Computed values

formula & space group & case & method & remark & result \\
\hline
α-Al2O3 & - & P atom occupying an Al lattice site, charge -1, spin 1/2, about C3 symmetry, nucleus: O with 3 Al at 1.84 to 1.94 Å and 1 P at 1.88 Å, 1.88 Å from the atom with the most spin, mean of 3 alike & PBEsol on HSE06 geometries & - & isotropic ¹⁷O hyperfine coupling a 2.09 MHz; axial ¹⁷O hyperfine coupling b (A∥ = a + 2b) -6.23 MHz; quadrupole coupling eQVzz/h of ¹⁷O 1.84 MHz; net spin on the atom (in its Voronoi cell) 0.040 electrons \\
HfSiO4 & #141 & Al atom occupying a Si lattice site, charge +1, spin 1, about C2 symmetry, nucleus: O with 1 Si at 1.63 Å and 2 Hf at 2.13 to 2.27 Å, 2.79 Å from the atom with the most spin, mean of 2 alike & HSE06 & a lower, rearranged state exists & isotropic ¹⁷O hyperfine coupling a -1.38 MHz; axial ¹⁷O hyperfine coupling b (A∥ = a + 2b) -2.21 MHz; quadrupole coupling eQVzz/h of ¹⁷O -2.54 MHz; field-gradient asymmetry η 0.81; net spin on the atom (in its Voronoi cell) 0.022 electrons; net p spin on the atom (in its PAW sphere) 0.021 electrons \\